First-principles data

1. Y2Ni2Ge3 (Cmcm): r2SCAN meta-GGA optical absorption per unit volume of a small spherical particle in water between 400 and 700 nm 13 μm²/μm³, optical absorption per unit volume of a small spherical particle in water between 700 and 1350 nm 5.2 μm²/μm³
2. CdOH (C2/m, #12): r²SCAN+rVV10 average electron effective mass 0.43 mₑ
3. Ca5GeBi2 (Pnma, #62): r²SCAN with spin–orbit coupling valence-band spin splitting Δ_v 0.00 meV, spin-splitting parameter α of the valence band 0.00 eV Å, energy separation of the spin-split conduction bands 0.00 meV, linear spin-splitting coefficient of the conduction band 0.00 eV Å
4. K2GeAs2 (Ibam): HSE06 hybrid DFT computed E_g (direct) 1.69 eV, computed energy gap including spin-orbit interaction 1.57 eV